Within SCAN+rVV10, trigonal Ga₃AlPAs₃ in No. 156 ((101̄0) biaxial strain, ε = -1%) is found to have a theoretical minimum direct band gap of 1.049 eV.
Within HSE06, tetragonal EuCuSF in No. 129 (+2% strain applied along the [001] axis) is found to have a highest spin magnetic moment among all atomic sites of 6.708 μB.
Within SevenNet-l3i5 (machine-learned potential), tetragonal RhCo₄Ga₅ in No. 123 (+1% strain applied along the [001] axis) is found to have an energy relative to the unstrained structure of 0.290 meV atom⁻¹ and a uniaxial tensile stress (negative in compression) of 0.737 GPa.
Within PBEsol, rhombohedral Ca₂NiPdO₆ in No. 148 (R3̄ ordering, 100% unlike pairs) is found to have a V/N of 12 A^3/atom.
tetragonal LaCrCl₂F₄ in No. 139 ((001) biaxial strain, ε = +2%) was studied in MACE-MPA-0 (machine-learned potential), where its V/N equals 25 A^3/atom.
tetragonal Pt₉AlSn₂ in No. 123 was studied in PBEsol, where its heat of formation equals -0.5 eV/atom.
cubic TaRuPd₄ in No. 216 was studied in SevenNet-0 (machine-learned potential), where its heat of formation equals 0.1 eV/atom.
Within BEEF-vdW, hexagonal TaAg₅ in No. 189 is found to have a DOS within ~0.2 eV of E_F of 0.488 states/eV per atom.